Calculations on a Sn substitutional on Al in ruthenium aluminide [Pm-3m] with r²SCAN yield an Ω_rel (supercell size: 216 sites) of 6.8 Å³, a distance from the point-defect atom to the closest ruthenium atom of 2.63 angstrom and a Q_Bader(Sn), defect atom of 0.60 e.